optB86b-vdW run on orthorhombic Mo₃ReTe₈ in No. 25, antimony substitutional on tellurium (site 4 of 4), 12.5% Sb-doped finished: density of electronic states g(E) within roughly 0.4 eV on either side of the Fermi level = 0.513 states/eV per atom
GGA-PBE run on IrO2 in P42/mnm finished: density of electronic states g(E) within roughly 0.4 eV on either side of the Fermi level = 0.484 states/eV per atom
GGA-PBEsol run on orthorhombic HfZr₂C₃ in No. 71 finished: density of electronic states g(E) within roughly 0.4 eV on either side of the Fermi level = 0.159 states/eV per atom, isotropically averaged Drude plasma energy = 3.264 eV, orientationally averaged ρλ figure of merit = 30.66 10⁻¹⁶ Ω m², ΔH_mix relative to ZrC (Fm3̄m) and HfC (Fm3̄m) = 3.215 meV per atom
GGA-PBEsol run on tetragonal BaMn₂P₂ in No. 139, carbon substitutional on phosphorus, 1/10 substitution finished: density of electronic states g(E) within roughly 0.4 eV on either side of the Fermi level = 0.744 states/eV per atom, spin polarization ratio near the Fermi energy = -34.63 %, net spin magnetic moment per cell = 12.29 μ_B, maximum site-projected spin moment = 1.254 μ_B
GGA-PBEsol run on monoclinic Os₄Cd₃Si₃ in No. 12 finished: density of electronic states g(E) within roughly 0.4 eV on either side of the Fermi level = 0.656 states/eV per atom
GGA-PBEsol run on tetragonal Fe₂Co₃Ni₃ in No. 99, zinc substitutional on nickel (next to 4 Co, 4 Fe and 4 Ni), 8.33% Zn-doped finished: density of electronic states g(E) within roughly 0.4 eV on either side of the Fermi level = 0.919 states/eV per atom, spin polarization ratio near the Fermi energy = -43.70 %, net spin magnetic moment per cell = 45.91 μ_B, maximum site-projected spin moment = 2.660 μ_B
GGA-PBEsol run on triclinic Hf₈C₃N₅ in No. 2, neutral carbon-on-nitrogen antisite defect (site 3 of 3), 32-atom supercell finished: density of electronic states g(E) within roughly 0.4 eV on either side of the Fermi level = 0.284 states/eV per atom
GGA-PBE run on tetragonal NaFeAs in No. 129 finished: density of electronic states g(E) within roughly 0.4 eV on either side of the Fermi level = 0.638 states/eV per atom
GGA-PBEsol run on tetragonal Ta₃Al₅ in No. 123, neutral tantalum-site vacancy (site 1 of 3), 32-atom supercell finished: density of electronic states g(E) within roughly 0.4 eV on either side of the Fermi level = 0.518 states/eV per atom
GGA-PBE run on PdSbTe in P213 finished: density of electronic states g(E) within roughly 0.4 eV on either side of the Fermi level = 0.450 states/eV per atom
GGA-PBE run on trigonal Zr₁₀CuAuSn₆ in No. 162 finished: density of electronic states g(E) within roughly 0.4 eV on either side of the Fermi level = 0.783 states/eV per atom, highest Γ-point phonon frequency of the simulation cell = 235.1 cm-1, ΔH_mix relative to Zr₅CuSn₃ (P63/mcm) and Zr₅AuSn₃ (P63/mcm) = -0.570 meV per atom
GGA-PBE run on monoclinic TaNbRu₆ in No. 12, neutral ruthenium-site vacancy (next to 1 Nb, 8 Ru and 3 Ta), 32-atom supercell finished: density of electronic states g(E) within roughly 0.4 eV on either side of the Fermi level = 1.057 states/eV per atom